DFT results

a (110)-oriented Ni2GaAl surface [Fm-3m] (8.1 Å thin film) was studied in DFT-r2SCAN, where its electronic DOS in a window of about ±0.2 eV centered on the Fermi energy equals 0.460 states/eV per atom.